According to r2SCAN, Li2ThP2 (space group P-3m1) (at 300 K) has a 50% quantile of the κ<sub>L</sub>-weighted phonon frequency distribution of 49 cm⁻¹ and a 90% quantile of the κ<sub>L</sub>-weighted phonon frequency distribution of 194 cm⁻¹.
At the r2SCAN level, MgAl2S4 (space group Pnma) shows a highest polar longitudinal optical phonon frequency of 541 cm⁻¹.
According to r²SCAN+SOC, Zr<sub>2</sub>Ni<sub>2</sub>InBi (space group I-42d) (remark: The undoped crystal's own electrons and holes change the coefficient by 10 μV/K or more up to 10¹⁹ per cm³ at 600 K and up to 10²⁰ at 900 K, and the second set's often at heavier doping and lower temperature too. Those values, of which some even have their sign reversed, hang on the gap, and on giving electrons and holes the same relaxation time. HSE06 gives these bands a gap of 0.50 eV) has an electrical conductivity per relaxation time σ/τ of the undoped material at 300 K of 0.00019 ×10¹⁸ per Ω m s, an electrical conductivity per relaxation time σ/τ of the undoped material at 600 K of 0.092 ×10¹⁸ per Ω m s and an electrical conductivity per relaxation time σ/τ of the undoped material at 900 K of 0.91 ×10¹⁸ per Ω m s.
According to r²SCAN+U, Ba<sub>3</sub>HfV<sub>2</sub>O<sub>9</sub> (space group C2) (at 300 K) has a κ<sub>L</sub> ∥ a (within one 100 nm grain) of 3.5 W/(m·K), a lattice thermal conductivity along the b axis within a single 100 nm grain of 3.4 W/(m·K) and a lattice thermal conductivity along the c axis within a single 100 nm grain of 3.5 W/(m·K).
At the HSE06+SOC level, free holes in TlNbOBr<sub>4</sub> (space group C2) shows a largest ratio of power factor to scattering time at 600 K with a thermopower of at least 100 μV/K in magnitude of 15 ×10¹⁰ W/(m K² s).
At the HSE06+SOC level, AuP (space group Imma) shows an undoped electrical conductivity over relaxation time along the a axis at 900 K of 0.018 ×10¹⁸ per Ω m s, a ratio of b-axis electrical conductivity to relaxation time at 900 K without doping of 0.012 ×10¹⁸ per Ω m s and an undoped electrical conductivity over relaxation time along the c axis at 900 K of 0.0057 ×10¹⁸ per Ω m s.
At the r²SCAN+SOC level, free holes in ordered Mg<sub>0.75</sub>Cd<sub>0.25</sub>Se (space group P-43m) shows a Seebeck coefficient (1e+18 cm⁻³ doping, 300 K) of 588 uV/K, a Seebeck coefficient (1e+19 cm⁻³ doping, 300 K) of 391 uV/K, a Seebeck coefficient (1e+20 cm⁻³ doping, 300 K) of 204 uV/K and a Seebeck coefficient (1e+21 cm⁻³ doping, 300 K) of 74 uV/K.
At the r²SCAN+SOC level, free holes in NbOF<sub>3</sub> (niobium oxytrifluoride) (space group Cmcm) shows a Seebeck coefficient (1e+18 cm⁻³ doping, 900 K) of 768 uV/K, a Seebeck coefficient (1e+19 cm⁻³ doping, 900 K) of 570 uV/K, a Seebeck coefficient (1e+20 cm⁻³ doping, 900 K) of 372 uV/K and a Seebeck coefficient (1e+21 cm⁻³ doping, 900 K) of 175 uV/K.